## Ag2PbMgS4 (I-4), (100) surface
r²SCAN results
ionisation energy: 5.5 eV

## Ti2CBi (R-3m)
r2SCAN+rVV10 results
calculated E_gap: 0.0 eV